Computed values

Task: estimate the DFT-r2SCAN result for the scandium nickel antimonide Sc<sub>6</sub>NiSb<sub>2</sub> in P-62m.
Answer: plasma frequency 2.25 eV, rms Fermi velocity 2.55 ×10⁵ m/s, resistivity times mean free path 26.1 ×10⁻¹⁶ Ω m², lowest plasma frequency 1.53 eV, highest plasma frequency 3.24 eV and resistivity times mean free path along best axis 13.3 ×10⁻¹⁶ Ω m²